* zinc-blende GaAs (F-43m), N on As's site next to a vacancy of As, charge -1, C1 symmetry: PBEsol at r2SCAN's lattice mean N–Ga distance over 4 neighbors of the defect N atom in a 64-site cell with one k-point 2.072 Å